Computed values

1. Ba$_{2}$BrCd$_{2}$ClP$_{2}$ (Pm): rev-vdW-DF2 mixing energy relative to BaCdPCl and BaCdPBr in the R3m structure 1.195 meV atom⁻¹
2. barium hexafluoronickelate(IV) (R$\bar{3}$m), (11$\bar{2}$0) facet, film 7.3 angstroms in thickness: r2SCAN+rVV10 conduction band minimum below the vacuum level 6.9 eV
3. GaMnNi$_{2}$ (I4/mmm): WC computed E$_{gap}$ 0.0 eV [lab value: GaMnNi2 (phase not stated): band gap = 0 eV (metallic, no gap)]
4. Cu$_{2}$InSSe$_{2}$ (Cc), neutral Se vacancy defect (v$_\text{Se}$) (next to 3 Cu and 1 In), cell size N$_{atoms}$ = 36: BEEF-vdW density of electronic states g(E) within roughly 0.4 eV on either side of the Fermi level 0.429 states/eV per atom
5. Au$_{6}$Cu (P4/mmm), neutral C interstitial defect (C$_\text{i}$), 28-atom supercell, Cu-rich conditions: GGA-PBEsol (remark: doubtful) ΔE$_{f}$ 3.4 eV
6. Co$_{5}$Ir$_{2}$Rh$_{3}$ (P3m1): MACE-MPA-0 (machine-learned potential) second-order elastic constant C$_{44}$ 91.31 GPa, Voigt-Reuss-Hill Poisson ratio ν$_{VRH}$ 0.300
7. AuRh$_{4}$Ti$_{3}$ (R$\bar{3}$m), (10$\bar{1}$0) facet, film 5.0 angstroms in thickness: HISS computed E$_{gap}$ 0.0 eV
8. palladium monotelluride (R$\bar{3}$m), neutral Te vacancy defect (v$_\text{Te}$), cell size N$_{atoms}$ = 28: vdW-DF-cx density of electronic states g(E) within roughly 0.4 eV on either side of the Fermi level 0.534 states/eV per atom
9. AgCsMgS$_{2}$ (Cmme): HSE computed widest band gap in the vicinity of the Fermi level 3.363 eV, computed energy of the lowest unoccupied state relative to the highest occupied state 3.363 eV
10. Al$_{5}$AsP$_{2}$Sb$_{2}$ (R3m): MACE-MPA-0 (machine-learned potential) formation energy -0.3 eV/atom
11. Al$_{2}$Au$_{6}$Cu (Fmmm), (001) facet, film 6.2 angstroms in thickness: HSE (remark: doubtful) density of electronic states g(E) within roughly 0.2 eV on either side of the Fermi level 0.274 states/eV per atom
12. RbHgBr3 (C2/m), (001) surface, 5.1 Å film: HSE computed direct band gap 4.101 eV
13. AlV$_{3}$ (P4/mmm): MS-B86bl density of electronic states g(E) within roughly 0.4 eV on either side of the Fermi level 0.849 states/eV per atom
14. CdGaHgLiTe$_{4}$ (I$\bar{4}$): HSE directionally averaged hole effective mass (harmonic mean) 0.273 m₀, mixing energy relative to LiHg$_{2}$GaTe$_{4}$ and LiCd$_{2}$GaTe$_{4}$ in the I$\bar{4}$2m structure 0.700 meV atom⁻¹
15. CdCl$_{6}$IrRb (P312): r²SCAN cell volume per atom 30 A^3/atom
16. Mg4Pt2GaGe, (11-20) film, about 11 Å thick (on the ordered crystal's own axes), with Cd for the outermost Mg: r²SCAN computed E$_{gap}$ 0.0 eV
17. Co$_{3}$Cu (P$\bar{6}$m2): GGA-PBEsol second-order elastic constant C$_{13}$ 115.8 GPa, second-order elastic constant C$_{33}$ 387.8 GPa, second-order elastic constant C$_{44}$ 77.50 GPa, maximum site-projected spin moment 1.618 Bohr magnetons, Voigt-Reuss-Hill Poisson ratio ν$_{VRH}$ 0.312
18. CuMgPdZr (F$\bar{4}$3m): HSE density of electronic states g(E) within roughly 0.4 eV on either side of the Fermi level 0.571 states/eV per atom
19. MnSnSr (P4/nmm), neutral Sn vacancy defect (v$_\text{Sn}$), cell size N$_{atoms}$ = 24: r²SCAN maximum site-projected spin moment 4.412 Bohr magnetons
20. Ga2Te5 (I4/m), Be substituting for Te (4-fold site), 1 in 20: r²SCAN lattice parameter along the a axis 8.096 angstrom, c-axis lattice parameter 6.902 angstrom, average distance from the dopant site to its 4 nearest neighbors 2.681 angstrom, relative variation of the volume per atom -1.351 %
21. Bi$_{2}$PtSr$_{6}$ (P$\bar{6}$2m), (10$\bar{1}$0) facet, film 15.2 angstroms in thickness: r²SCAN density of electronic states g(E) within roughly 0.2 eV on either side of the Fermi level 0.610 states/eV per atom
22. Bi$_{2}$NiO$_{12}$Sr$_{2}$Te$_{2}$ (R$\bar{3}$): HSE magnetic moment per atom 0.1 μB/atom
23. Co$_{3}$Cu$_{6}$Ni (C2): HSE computed E$_{gap}$ 0.0 eV
24. ordered ZrIn$_{0.5}$Al$_{0.5}$ (P4/mmm): GGA-PBEsol lowest optical phonon frequency at Γ (imaginary shown as negative) 101.7 cm⁻¹
25. FePd$_{3}$ (I4/mmm), (100) facet, film 7.7 angstroms in thickness: r²SCAN surface energy σ 1.8 J/m²
26. Au$_{2}$PRbSe$_{4}$ (I222), (010) facet, film 8.0 angstroms in thickness: PET-OMAD-S (machine-learned potential) surface energy σ 0.1 J/m²
27. AgCuAl6 (Fm-3m), Mn substituting for Cu, 1 in 4: PBEsol+DMFT highest long-lived on-site d-electron moment in the paramagnetic (PM) phase 2.477 Bohr magnetons, largest instantaneous d-shell moment m$_{inst}$ 2.949 Bohr magnetons
28. Ni$_{2}$Pt$_{4}$Ti$_{5}$Zr (Pm): BEEF-vdW (remark: doubtful: it includes the strain energy of another functional's geometry) formation energy -0.7 eV/atom
29. Sc2PBi (R3m): r²SCAN lattice parameter along the a axis 3.815 angstrom, c-axis lattice parameter 21.55 angstrom
30. La3Ga3Al8 (Immm), Zn substituting for Ga (12-fold site), 1 in 9: HSE density of electronic states g(E) within roughly 0.4 eV on either side of the Fermi level 0.265 states/eV per atom
31. NiSiP2 (P3m1): HSE density of electronic states g(E) within roughly 0.2 eV on either side of the Fermi level 0.243 states/eV per atom, Fermi-surface average of v$_{F}$ 7.596 10⁵ m/s
32. AlIrTaTc (F$\bar{4}$3m), (110) facet, film 6.5 angstroms in thickness: HSE computed E$_{gap}$ 0.0 eV